Relaxed structures from a DFT study of the reaction IrCp(CO)2* → Ir(cyclo[CCHCHCHCH])(CO)2* + H* on Ir(111) precovered with 5.6 NH per nm²

They can include metastable forms and reference structures, such as a clean host or a free molecule. Learned potentials proposed many of the starting structures, and made any amorphous part.

A slab (H9Ir150N9), relaxed in rev-vdW-DF2 with the first 100 atoms held:
168
Lattice="13.643 0 0 -6.8215 11.8152 0 0 0 30" pbc="T T F"
Ir 1.364 0.788 6
Ir 4.093 0.788 6
Ir 6.821 0.788 6
Ir 9.55 0.788 6
Ir 12.279 0.788 6
Ir 0 3.151 6
Ir 2.729 3.151 6
Ir 5.457 3.151 6
Ir 8.186 3.151 6
Ir 10.914 3.151 6
Ir -1.364 5.514 6
Ir 1.364 5.514 6
Ir 4.093 5.514 6
Ir 6.822 5.514 6
Ir 9.55 5.514 6
Ir -2.729 7.877 6
Ir 0 7.877 6
Ir 2.729 7.877 6
Ir 5.457 7.877 6
Ir 8.186 7.877 6
Ir -4.093 10.24 6
Ir -1.364 10.24 6
Ir 1.364 10.24 6
Ir 4.093 10.24 6
Ir 6.822 10.24 6
Ir 0 0 8.228
Ir 2.729 0 8.228
Ir 5.457 0 8.228
Ir 8.186 0 8.228
Ir 10.914 0 8.228
Ir -1.364 2.363 8.228
Ir 1.364 2.363 8.228
Ir 4.093 2.363 8.228
Ir 6.822 2.363 8.228
Ir 9.55 2.363 8.228
Ir -2.729 4.726 8.228
Ir 0 4.726 8.228
Ir 2.729 4.726 8.228
Ir 5.457 4.726 8.228
Ir 8.186 4.726 8.228
Ir -4.093 7.089 8.228
Ir -1.364 7.089 8.228
Ir 1.364 7.089 8.228
Ir 4.093 7.089 8.228
Ir 6.821 7.089 8.228
Ir -5.457 9.452 8.228
Ir -2.729 9.452 8.228
Ir 0 9.452 8.228
Ir 2.729 9.452 8.228
Ir 5.457 9.452 8.228
Ir 0 1.575 10.456
Ir 2.729 1.575 10.456
Ir 5.457 1.575 10.456
Ir 8.186 1.575 10.456
Ir 10.914 1.575 10.456
Ir -1.364 3.938 10.456
Ir 1.364 3.938 10.456
Ir 4.093 3.938 10.456
Ir 6.822 3.938 10.456
Ir 9.55 3.938 10.456
Ir -2.729 6.301 10.456
Ir 0 6.301 10.456
Ir 2.729 6.301 10.456
Ir 5.457 6.301 10.456
Ir 8.186 6.301 10.456
Ir -4.093 8.665 10.456
Ir -1.364 8.665 10.456
Ir 1.364 8.665 10.456
Ir 4.093 8.665 10.456
Ir 6.821 8.665 10.456
Ir -5.457 11.027 10.456
Ir -2.729 11.027 10.456
Ir 0 11.027 10.456
Ir 2.729 11.027 10.456
Ir 5.457 11.027 10.456
Ir 1.364 0.788 12.684
Ir 4.093 0.788 12.684
Ir 6.821 0.788 12.684
Ir 9.55 0.788 12.684
Ir 12.279 0.788 12.684
Ir 0 3.151 12.684
Ir 2.729 3.151 12.684
Ir 5.457 3.151 12.684
Ir 8.186 3.151 12.684
Ir 10.914 3.151 12.684
Ir -1.364 5.514 12.684
Ir 1.364 5.514 12.684
Ir 4.093 5.514 12.684
Ir 6.822 5.514 12.684
Ir 9.55 5.514 12.684
Ir -2.729 7.877 12.684
Ir 0 7.877 12.684
Ir 2.729 7.877 12.684
Ir 5.457 7.877 12.684
Ir 8.186 7.877 12.684
Ir -4.093 10.24 12.684
Ir -1.364 10.24 12.684
Ir 1.364 10.24 12.684
Ir 4.093 10.24 12.684
Ir 6.822 10.24 12.684
Ir 10.916 0.005 14.923
Ir -1.359 2.366 14.916
Ir 1.354 2.373 14.901
Ir 4.098 2.364 14.881
Ir 6.823 2.355 14.894
Ir 9.546 2.36 14.876
Ir -0.01 4.725 14.867
Ir 2.723 4.733 14.901
Ir 5.466 4.727 14.894
Ir 8.2 4.724 14.933
Ir 10.907 4.72 14.948
Ir -1.363 7.087 14.919
Ir 1.361 7.094 14.906
Ir 4.093 7.105 14.889
Ir 6.829 7.089 14.882
Ir 9.552 7.08 14.882
Ir -5.445 9.457 14.92
Ir -2.731 9.451 14.941
Ir -0.01 9.453 14.893
Ir 2.723 9.461 14.895
Ir 5.462 9.459 14.919
Ir -4.096 11.811 14.91
Ir -1.362 11.811 14.876
Ir 6.813 11.811 14.871
Ir 1.345 11.803 14.953
Ir 0.038 1.556 17.114
Ir 2.743 1.64 17.05
Ir 5.426 1.621 17.136
Ir 10.911 1.613 17.132
Ir 4.109 3.947 17.07
Ir 6.775 3.973 17.14
Ir -2.734 6.319 17.127
Ir 0.056 6.268 17.099
Ir 2.774 6.346 17.064
Ir 5.415 6.289 17.058
Ir 1.375 8.63 17.119
Ir 6.82 8.633 17.116
Ir -5.426 11.044 17.138
Ir 2.747 11.091 17.143
Ir 8.189 1.566 17.153
Ir 1.43 3.92 17.16
Ir -1.331 3.956 17.211
Ir 8.138 6.299 17.155
Ir 4.11 8.63 17.157
Ir -1.35 8.661 17.218
Ir 5.474 11.038 17.22
Ir -2.776 11.07 17.153
Ir 9.533 4.041 17.304
Ir -4.098 8.729 17.321
Ir 0.055 11.078 17.273
N 0.083 0.028 18.434
N 5.382 0.076 18.411
N 8.087 3.142 18.417
N 10.944 3.13 18.447
N 0.105 4.751 18.423
N 0.094 9.414 18.437
N 4.051 10.208 18.418
N -2.695 7.823 18.465
N 8.09 7.848 18.45
H 5.368 0.104 19.435
H 8.045 3.141 19.44
H 0.135 4.761 19.448
H 4.06 10.186 19.441
H 0.111 0.039 19.459
H 10.977 3.105 19.472
H -2.68 7.813 19.49
H 8.048 7.837 19.473
H 0.103 9.394 19.463
